Simulation summary

compound	space group	case	theory	calculated E_g (direct) [eV]
Ca₂TiSnO₆ (calcium titanium tin oxide)	I4/m	at 8 GPa	revTPSS	3.667
AlNbO₄ (aluminum niobium oxide)	Pbcn	-	PBE0	5.106
SrPbZr₂O₆ (strontium lead zirconium oxide)	Pmm2	-1.6% biaxial strain in the (010) plane	GW (G0W0 from PBEsol)	4.461
ZrHf₂SiO₈	I4̄m2	-	r2SCAN meta-GGA	4.901
Na2La2Si3O10	I4/mmm	-2.4% biaxial strain in the (001) plane, other dimensions held	r2SCAN meta-GGA	4.072
Ga2Al4NAs5	P3m1	-	HSE06 hybrid DFT	0.427
YSeH	P6̄m2	-2.4% uniaxial strain along [11-20]	HSE06@PBE	2.715
ZrSiO₄	Cmmm	-	GW (G0W0 from PBE)	3.103
gahnite (Al₂ZnO₄)	-	-2.4% uniaxial strain along [001]	HSE06 hybrid DFT	5.734
YAl₃O₆ (yttrium aluminum oxide)	C2/m	+1.5% biaxial strain in the (001) plane	HSE06@PBE	5.946
BaSrZr₂O₆ (barium strontium zirconium oxide)	Amm2	+2.4% biaxial strain in the (001) plane	r2SCAN meta-GGA	3.830
Sn₂MgO₃ (tin magnesium oxide)	P4/nmm	-	HSE06@PBE	2.546